Crystal  Space group  Theory  Result
Sc2Se3  Immm  r2SCAN  mean Bader basin volume (Sc) 10.7 Å³; mean Bader basin volume (Se) 33.7 Å³
Sc8CoNi2  No. 12  r2SCAN  mean Bader basin volume (Sc) 13.9 Å³; mean Bader basin volume (Co) 36.9 Å³; mean Bader basin volume (Ni) 32.6 Å³
Sr3CaIr2O9  No. 14  r2SCAN  mean Bader basin volume (Sr) 16.2 Å³; mean Bader basin volume (Ca) 10.5 Å³; mean Bader basin volume (Ir) 11.2 Å³; mean Bader basin volume (O) 12.9 Å³
ZrCu  No. 62  r2SCAN  mean Bader basin volume (Zr) 16.3 Å³; mean Bader basin volume (Cu) 18.5 Å³
Cu2RhBr6  C2/m  r2SCAN+U+rVV10  mean Bader basin volume (Cu) 12.4 Å³; mean Bader basin volume (Rh) 14.6 Å³; mean Bader basin volume (Br) 29.2 Å³
Sr2PtRhO6  No. 12  r2SCAN  mean Bader basin volume (Sr) 15.2 Å³; mean Bader basin volume (Pt) 12.4 Å³; mean Bader basin volume (Rh) 10.9 Å³; mean Bader basin volume (O) 11.6 Å³
KNa2AsBr6  R3  r2SCAN+rVV10  mean Bader basin volume (K) 21.6 Å³; mean Bader basin volume (Na) 9.6 Å³; mean Bader basin volume (As) 16.1 Å³; mean Bader basin volume (Br) 41.0 Å³
C10H15LiO2S  P-1  r2SCAN+rVV10  mean Bader basin volume (Li) 3.2 Å³; mean Bader basin volume (H) 6.9 Å³; mean Bader basin volume (C) 10.0 Å³; mean Bader basin volume (O) 13.5 Å³; mean Bader basin volume (S) 25.9 Å³